Relaxed structures from a DFT study of CrCp2 adsorbed on bare Cu(111)

They can include metastable forms and reference structures, such as a clean host or a free molecule. Learned potentials proposed many of the starting structures, and made any amorphous part.

A slab (C10CrCu64H10, net moment 2.3 μB), relaxed in r2SCAN+rVV10 with the first 32 atoms held:
85
Lattice="10.07 0 0 -5.035 8.7209 0 0 0 27" pbc="T T F"
Cu 0 1.454 5
Cu 2.518 1.454 5
Cu 5.035 1.454 5
Cu 7.553 1.454 5
Cu -1.259 3.634 5
Cu 1.259 3.634 5
Cu 3.776 3.634 5
Cu 6.294 3.634 5
Cu -2.518 5.814 5
Cu 0 5.814 5
Cu 2.518 5.814 5
Cu 5.035 5.814 5
Cu -3.776 7.994 5
Cu -1.259 7.994 5
Cu 1.259 7.994 5
Cu 3.776 7.994 5
Cu 1.259 0.727 7.056
Cu 3.776 0.727 7.056
Cu 6.294 0.727 7.056
Cu 8.811 0.727 7.056
Cu 0 2.907 7.056
Cu 2.518 2.907 7.056
Cu 5.035 2.907 7.056
Cu 7.553 2.907 7.056
Cu -1.259 5.087 7.056
Cu 1.259 5.087 7.056
Cu 3.776 5.087 7.056
Cu 6.294 5.087 7.056
Cu -2.518 7.267 7.056
Cu 0 7.267 7.056
Cu 2.518 7.267 7.056
Cu 5.035 7.267 7.056
Cu 2.478 0.022 9.096
Cu 4.998 0.023 9.104
Cu 7.515 0.022 9.102
Cu 10.035 0.022 9.095
Cu 1.221 2.204 9.093
Cu 3.737 2.203 9.098
Cu 6.256 2.2 9.105
Cu 8.775 2.203 9.099
Cu -0.035 4.382 9.095
Cu 2.478 4.382 9.093
Cu 4.996 4.383 9.096
Cu 7.516 4.383 9.098
Cu -1.296 6.561 9.098
Cu 1.221 6.561 9.098
Cu 3.74 6.56 9.096
Cu 6.256 6.562 9.101
Cu -0.041 1.482 11.128
Cu 2.462 1.482 11.127
Cu 4.974 1.487 11.131
Cu 7.517 1.484 11.13
Cu -1.301 3.665 11.127
Cu 1.212 3.662 11.135
Cu 3.723 3.668 11.126
Cu 6.246 3.672 11.12
Cu -2.565 5.842 11.138
Cu -0.048 5.838 11.13
Cu 2.472 5.838 11.13
Cu 4.987 5.842 11.139
Cu -3.824 8.022 11.138
Cu -1.316 8.017 11.121
Cu 1.212 8.011 11.128
Cu 3.739 8.016 11.121
C 5.118 1.458 14.04
H 4.166 1.97 14.027
H 6.615 3.137 14.006
C 5.306 0.047 14.053
C 7.393 1.026 14.068
H 8.466 1.153 14.07
C 6.414 2.076 14.052
H 2.119 7.522 14.11
H -0.513 8.025 14.078
C 1.663 8.501 14.071
Cr 6.191 0.985 15.845
H 6.648 3.385 17.325
H 8.493 1.415 17.526
H 4.205 2.24 17.523
C 6.446 2.335 17.461
C 7.423 1.293 17.58
C 5.154 1.73 17.582
C 6.73 0.066 17.775
C 5.341 0.335 17.776
H 2.148 7.811 17.858
H -0.479 8.319 17.857
